{"formula": "rhombohedral Cd2LuO6Sb", "sg": "R3, rhombohedral", "xc": "r2SCAN with spin–orbit coupling", "r2SCAN gap with SOC [eV]": 2.34}